DFT results

Crystal, Case, Method, Remark, E(solute at its most stable site on either fracture surface) − E(solute on a substitutional site in bulk Rh) [eV]
Cl solute at the Σ7(321)[-111] STGB of fcc Rh, 1 solute atom per 0.81 nm², r²SCAN, not checked against measurements; the host has moments that may be an artifact, -5.22